{"compound": "Ca1 Cd1 F4", "space_group": "P4/mmm", "system": "Cd-site Na, 1 in 4", "method": "PET-OMat-S (machine-learned potential)", "substitutional energy [eV]": 1.27}
{"compound": "antiperovskite MgCNi3", "system": "neutral Ni-on-Mg antisite defect, 35-atom cell", "method": "DFT (PBE)", "remark": "doubtful", "density of electronic states g(E) within roughly 0.4 eV on either side of the Fermi level [states/eV per atom]": 0.781, "spin polarization P close to the Fermi level [%]": -9.66}
{"compound": "Cu1 Sb1 Sr1", "space_group": "P63/mmc", "method": "RPBE", "remark": "doubtful", "density of electronic states g(E) within roughly 0.4 eV on either side of the Fermi level [states/eV per atom]": 0.110}
{"compound": "F8 Ge2 Pb1 Sn1", "space_group": "P1", "method": "r2SCAN+rVV10", "ΔEf [eV/atom]": -2.37}